Q: What does r²SCAN+rVV10 give for ScGe3As5 (P3m1)?
A: The mass density is 5.13 g/cm3, the E<sub>compound</sub> − E<sub>competing</sub> phases is 62 meV atom⁻¹, the cohesive energy per atom is 3.86 eV per atom and the DOS at E<sub>F</sub> is 0.14 per eV per atom.

Q: What does r2SCAN give for ZrCoGe (No. 189)?
A: The V/N is 16 Å³ per atom.

Q: What does r²SCAN+rVV10 give for CuTiO<sub>2</sub>(TeO<sub>3</sub>) (No. 19)?
A: The V/N is 12 Å³ per atom.

Task: estimate the r2SCAN result for (NO<sub>2</sub>)<sub>2</sub>Zr<sub>4</sub>(NO<sub>3</sub>)(PO<sub>4</sub>)<sub>2</sub>(OH)F<sub>10</sub> (No. 1).
Answer: calculated band-gap energy 2.7 eV

Experiment gives AgSbS2 (phase not stated) a band gap of 1.73 eV.
Task: estimate the HSE06 result for silver antimony sulfide (No. 166).
Answer: calculated band-gap energy 0.6 eV

Q: What does r2SCAN give for Fe<sub>32</sub>AsSe<sub>8</sub>S<sub>23</sub> (No. 35)?
A: The mass density is 4.14 g/cm3 and the DOS at E<sub>F</sub> is 0.20 per eV per atom.

Q: What does r2SCAN give for Ca<sub>2</sub>LuS<sub>3</sub>(10-12) surface (No. 164)?
A: The E<sub>surf</sub> is 0.6 J/m2.

Task: estimate the r2SCAN result for BaNiN (No. 131).
Answer: formation energy -0.5 eV per atom

Q: What does r2SCAN give for SrW<sub>2</sub>O<sub>7</sub> (No. 2)?
A: The calculated smallest direct gap is 4.39 eV.

Q: What does r2SCAN give for Be<sub>2</sub>AlO<sub>2</sub>N (No. 164)?
A: The V/N is 8 Å³ per atom.

Task: estimate the r2SCAN result for YThAu2AlSn (P-4m2).
Answer: magnetic moment per atom 0.0 μ_B/atom

Task: estimate the r2SCAN result for davemaoite (calcium metasilicate) (No. 221).
Answer: calculated smallest direct gap 5.97 eV

Task: estimate the r²SCAN+U result for AgCuNi<sub>2</sub>Fe<sub>2</sub>O<sub>4</sub>(BO<sub>3</sub>)<sub>2</sub> (No. 55).
Answer: V/N 10 Å³ per atom

Q: What does r²SCAN+rVV10 give for InAlSn<sub>3</sub>N<sub>4</sub> (No. 1)?
A: The formation energy is -0.3 eV per atom.

Task: estimate the r2SCAN result for Ca<sub>2</sub>Ga<sub>2</sub>Te<sub>5</sub> (No. 61) (non-spin-polarized).
Answer: formation energy -1.0 eV per atom

Q: What does r2SCAN give for SrMo<sub>2</sub>O<sub>7</sub> (No. 40)?
A: The mass density is 3.86 g/cm3, the E<sub>compound</sub> − E<sub>competing</sub> phases is 63 meV atom⁻¹ and the cohesive energy per atom is 5.72 eV per atom.

Q: What does r2SCAN give for Cr<sub>3</sub>NiSi<sub>4</sub>(3-1-21) surface (No. 146)?
A: The E<sub>surf</sub> is 1.8 J/m2.

Task: estimate the HSE06 result for Ba<sub>2</sub>PdTeO<sub>6</sub> (No. 87).
Answer: calculated band-gap energy 2.4 eV

Task: estimate the derived from r²SCAN and from the RPA on formation and cohesion (on r²SCAN's orbitals) result for cobalt phosphoselenide (No. 31).
Answer: ΔE<sub>f</sub>(RPA) − ΔE<sub>f</sub>(DFT) -0.02 eV per atom

Task: estimate the r²SCAN+rVV10 result for BiSbTe<sub>3</sub> (No. 11).
Answer: mass density 6.93 g/cm3, E<sub>compound</sub> − E<sub>competing</sub> phases -1 meV atom⁻¹ and cohesive energy per atom 2.75 eV per atom

Q: What does r²SCAN+U give for Mg<sub>7</sub>Ni<sub>2</sub>Mn<sub>7</sub>O<sub>16</sub>(001) surface (No. 111)?
A: The E<sub>surf</sub> is 0.9 J/m2.

Q: What does r²SCAN+rVV10 give for La<sub>2</sub>FeRhTe<sub>6</sub> (No. 12)?
A: The formation energy is -1.0 eV per atom.

Task: estimate the derived from diffusion Monte Carlo on cohesion (with LDA's fixed nodes) and from the RPA on formation and cohesion (on r²SCAN's orbitals) result for MgB<sub>2</sub>C<sub>2</sub> (No. 64).
Answer: RPA underestimation of the cohesive energy 0.36 eV per atom

Q: What does r2SCAN give for Sc<sub>2</sub>GaN<sub>3</sub> (No. 36)?
A: The mass density is 4.41 g/cm3, the E<sub>compound</sub> − E<sub>competing</sub> phases is 200 meV atom⁻¹ and the cohesive energy per atom is 5.68 eV per atom.

Task: estimate the r²SCAN+U result for MnHf(BO<sub>3</sub>)<sub>2</sub> (No. 148).
Answer: modulus of rigidity 70 GPa and modulus of elasticity in tension 182 GPa

Task: estimate the r²SCAN+rVV10 result for Ti<sub>2</sub>SnO<sub>5</sub> (No. 2).
Answer: mass density 4.62 g/cm3 and cohesive energy per atom 6.30 eV per atom

Task: estimate the the Wannier-Mott model (on r²SCAN's masses and permittivity) result for HgBeSe<sub>2</sub> (No. 122) (remark: by the Wannier-Mott model).
Answer: calculated exciton binding energy E<sub>b</sub> accounted for in the optical band gap 0.02 eV

Task: estimate the r2SCAN result for Ca<sub>2</sub>Gd<sub>2</sub>O<sub>5</sub> (No. 12).
Answer: mass density 6.14 g/cm3, E<sub>compound</sub> − E<sub>competing</sub> phases 59 meV atom⁻¹ and cohesive energy per atom 6.37 eV per atom

Task: estimate the r2SCAN result for MnFe<sub>2</sub>PtB<sub>2</sub> (No. 109).
Answer: mass density 10.19 g/cm3, E<sub>compound</sub> − E<sub>competing</sub> phases 126 meV atom⁻¹, cohesive energy per atom 5.41 eV per atom and DOS at E<sub>F</sub> 0.43 per eV per atom

Q: What does r2SCAN give for ScFeIr<sub>2</sub> (No. 225)?
A: The modulus of rigidity is 92 GPa and the modulus of elasticity in tension is 241 GPa.

Task: estimate the r²SCAN+U result for Cu3MnO4 (P-43m).
Answer: E(trial's own order) − E(lowest order found, collinear or not) 0.0 meV per magnetic atom, energy gain of noncollinear order at fixed geometry 0.0 meV per magnetic atom, stabilisation energy of non-collinear magnetic order with respect to the lowest-energy collinear order 0.0 meV per magnetic atom, E(lowest coplanar or collinear) − E(noncoplanar) 0.0 meV per magnetic atom, energy of the FM state above the lowest magnetic order (collinear or noncollinear) 0.0 meV per magnetic atom and magnetisation with non-collinear order allowed 0.25 T

Q: What does r²SCAN+rVV10 give for Fr<sub>4</sub>SnTe<sub>4</sub> (No. 121)?
A: The magnetic moment per atom is 0.0 μ_B/atom.